DFT results

When the initial uptake of HfCl4 after the inhibitor bis(dimethylamino)dimethylsilane (100 Pa; a full layer wherever it stays) on clean Cu(111) vs. SiOCH modelled as methylated a-SiO2 with 2.8 Si-CH3/nm² and 1.4 OH/nm² (precursor supplied at 10 Pa) is calculated with transition-state theory on r2SCAN+rVV10 (no better than guessing on published processes) (remark: this method missed its lab check on sticking probabilities; first steps on ideal surfaces, not a film's selectivity; one patch of a glass that a learned potential made; the limits are for a further step that takes 1 s or no time; the slab may have a lower form; this approach missed its lab check on selectivity), the lower limit of log10 of the uptake-rate ratio Cu(111)/SiOCH at 150 °C is 3.0, the lower limit of log10 of the uptake-rate ratio Cu(111)/SiOCH at 250 °C is 0.1, the lower limit of log10 of the uptake-rate ratio Cu(111)/SiOCH at 350 °C is -1.8, the upper bound of log_10(r_Cu(111)/r_SiOCH), r = uptake rate, at 150 °C is 6.1, the upper bound of log_10(r_Cu(111)/r_SiOCH), r = uptake rate, at 250 °C is 5.7 and the upper bound of log_10(r_Cu(111)/r_SiOCH), r = uptake rate, at 350 °C is 5.3.